Computed values

With PBEsol, we obtain for diffusion of Ta-site vanadium via Ta vacancies in theta-TaN in P-6m2 (path: the lowest for long-range travel within one plane) (remark: it may have changed its form; not checked against measurements) a hopping barrier for (001) biaxial strain of -2% of 3.699 eV.